Calculated properties

According to RPBE//r2SCAN+rVV10, the etch step (*NH)Si(CH3)3 + HF(g) → *NH2 + SiF(CH3)3(g) (HF breaking the last Si-N back bond) on hydroxylated α-cristobalite SiO₂(101) (4.9 OH/nm², single silanols) (cell area 1.63 nm²) (remark: r2SCAN+rVV10 missed its lab check on barriers; a higher saddle may lie on the way; the saddle covers only a later part of the step) has an activation barrier relative to the adsorbed reactants of 0.62 eV, an energy of the transition state with respect to the infinitely separated reactants of 0.21 eV and a max(E_later − E_earlier) over all pairs of states on the reaction pathway, desorption included of 0.62 eV.
At the HSE06 level, the (v_O + Si_Hf) complex in monoclinic hafnium oxide in P2₁/c (O site type: 3 × Hf at mean 2.08 Å, spin polarization 1 μB at q = +1 and 0 μB at q = 0, metastable minimum used for q = 0) (remark: one charge is never the lowest (negative U); the host also self-traps holes; such energies were too low in their lab check) shows an Eem for hole capture at q = 0 (vertical, if radiative) of 2.78 eV and a vertical optical transition energy for hole ionization at q = +1 of 5.68 eV.
At the r2SCAN+rVV10 level, a surface Ru atom (bonded to 9 Ru, and to N of the adsorbate; 1.2 Å below the adsorbate-free surface's top heavy atom) beside intact adsorbed MeNH2 on O-precovered Ru(0001) (0.25 ML, hcp sites, 2×2) (adsorption density 0.99 nm⁻²) shows a d_min(Ru–Ru) of 2.59 Å, a d_max(Ru–Ru) of 2.72 Å and a bond length between surface Ru and adsorbate N of 2.21 Å.
According to r2SCAN+rVV10, a 5-atom Fe cluster on Ir(111) (lowest flat-lying form) has a shortest Fe-Fe distance in the cluster of 2.54 Å, a d_min to surface Ir of 2.44 Å, a cluster net charge from Bader analysis of 2.28 e, a sum of the Hirshfeld spin moments of the cluster atoms of 3.1 μB and a cluster–support adhesion energy, E_adh (gas-phase cluster fixed in the adsorbed geometry as reference, positive for binding) of 15.49 eV.